With r²SCAN, we obtain for tetragonal cesium copper magnesium telluride CsCuMgTe2 (I-4m2, #119) a bulk modulus of 24 GPa.
With HSE, we obtain for triclinic As6S5 (P1, #1) a calculated band gap of 1.9 eV.
With r²SCAN, we obtain for the (0001) hexagonal Fe-Al compound Fe2Al5 surface (P63/mmc, #194) a surface energy of 1.5 J/m².
Calculations on tetragonal Na-Hf-Ta-Bi compound NaHf2Ta5Bi (P4/nmm, #129) with r²SCAN yield a net moment of 0.0 μB per atom.
Calculations on triclinic NbS3 with HSE06+D3 yield a volume of 18 Å³ per atom.
With r²SCAN, we obtain for the (21-30) hexagonal Y-Hf-Re compound YHfRe4 surface (P63mc, #186) a work function of 3.8 eV.
Calculations on triclinic Os2SiS3 (P-1, #2) with r2SCAN+rVV10 yield a shear modulus of 119 GPa and a Young's modulus of 291 GPa.
With r²SCAN, we obtain for Pd6Zn2B (R-3) an energy of formation of -0.4 eV per atom.
With r²SCAN, we obtain for Li2InRhF8 (P21212) a density of 4.82 g/cm³, an energy above competing phases of 12 meV/atom and a cohesive energy of 4.11 eV/atom.
Calculations on the (150) orthorhombic Al2GaBeGeN5 surface (C2221, #20) with r²SCAN yield a surface energy of 2.3 J/m².
Calculations on RbSc8Cl8 (R-3m) with r2SCAN+rVV10 yield a density of 2.67 g/cm³, an energy above competing phases of -9 meV/atom, a cohesive energy of 4.37 eV/atom and a states at Fermi level of 0.14 per eV per atom.
With a fit to the RPA's screening (on r2SCAN's bands), we obtain for hexagonal AgBa2Li2AsTe2 (P63/mmc, #194) an inverse range of the screening of 1.15 Å⁻¹.
Calculations on the (010) surface of RbCu2VS4 (Ama2) with r²SCAN yield a surface energy of 0.1 J/m².
Calculations on monoclinic cadmium zinc beryllium sulfide CdZnBe3S5 (P21, #4) with HSE yield a calculated band gap of 4.4 eV.
With r²SCAN, we obtain for the (111) tetragonal magnesium rhodium copper antimonide Mg2RhCuSb2 surface (P-4m2, #115) a surface energy of 1.0 J/m².
With r²SCAN, we obtain for Ni3Al4O9 (P-1) a bulk modulus of 205 GPa.